Computed values

- MgSn2 (R32), neutral Sn vacancy (next to 6 Mg and 6 Sn), 24-atom cell, Sn-rich: DFT (LDA) (remark: doubtful: it includes the strain energy of another functional's geometry) ΔEf 0.42 eV
- LaNi₆Si₄ (P6̄m2, hexagonal), neutral H interstitial, 33-atom cell, chemical potentials of the pure elements: hybrid DFT (HSE06) (remark: doubtful: it includes the strain energy of another functional's geometry) ΔEf 0.49 eV
- Rb2CaNiF6 (Fm-3m), neutral Ca-on-Rb antisite, 30-atom cell, from the pure elements: DFT-PBEsol ΔEf -0.90 eV
- Cd6STe5 (C222), neutral Te vacancy (site 1 of 3), 24-atom cell, from the pure elements: mBEEF (remark: doubtful: it includes the strain energy of another functional's geometry) ΔEf 2.52 eV
- Sc₂Au₃In (P3̄m1, trigonal), neutral Au antisite on the In site, 36-atom cell, chemical potentials of the pure elements: hybrid DFT (HSE06) (remark: doubtful: it includes the strain energy of another functional's geometry) ΔEf 0.28 eV
- Zr₂Ir₃PtSi₄ (P4̄m2, tetragonal), neutral vacancy on the Ir sublattice (5-fold site), 40-atom cell, chemical potentials of the pure elements: DFT-PBEsol ΔEf 2.31 eV
- SnTaNbO₆ (Cm, monoclinic), neutral vacancy on the O sublattice (site 4 of 6), 27-atom cell, chemical potentials of the pure elements: DFT (r2SCAN) ΔEf 5.06 eV
- CsRbS₂ (Imm2, orthorhombic), neutral vacancy on the Cs sublattice, 32-atom cell, chemical potentials of the pure elements: hybrid DFT (HSE06) (remark: doubtful: it includes the strain energy of another functional's geometry) ΔEf 3.09 eV